vdW-DF2 run on SnSe (P21/m, no. 11) finished: calculated bandgap = 0.39 eV; vs expt.: SnSe (Pnma): band gap = 0.9 eV (indirect)
r²SCAN run on Ga2AlIr2YLa (Cm, no. 8), SL with (m, n) = (2, 2) finished: calculated bandgap = 0.00 eV
TM run on PtIrCe2Si2 (Imm2, no. 44), SL with (m, n) = (1, 1) finished: calculated bandgap = 0.00 eV
HSE03 run on GaHg3Sr4 (Pmm2, no. 25) finished: calculated bandgap = 0.00 eV
HSE06 run on CoFeTa4 (I422, no. 97) finished: calculated bandgap = 0.00 eV
LDA run on AlTiNa2Te4 (P-3m1, no. 164), SL with (m, n) = (1, 1) finished: calculated bandgap = 0.00 eV
r²SCAN run on ZnAuPtPd (P4/mmm, no. 123), SL with (m, n) = (1, 1) finished: calculated bandgap = 0.00 eV
SG4 run on ScInTeSe (Pm), 1 + 1 superlattice (remark: doubtful: the gap is so narrow that the bands may be crossed or inverted) finished: calculated bandgap = 0.07 eV
HSE06 run on PbPdS (Pca21, no. 29) finished: calculated bandgap = 0.00 eV
LDA run on BaSrTi2O6 (Pmm2), 2 + 2 superlattice finished: calculated bandgap = 1.88 eV; vs expt.: Ba0.5Sr0.5TiO3 (alloy, Pm-3m): optical gap = 3.2 eV (film, spin-coated at 8000 rpm on Si(100), annealed 850 C, reflectance Tauc plot)
PBEsol run on IrNiGe2 (P21/c, no. 14), SL with (m, n) = (2, 2) finished: calculated bandgap = 0.00 eV
PBEsol run on SrNiAu2 (R3m) finished: calculated bandgap = 0.00 eV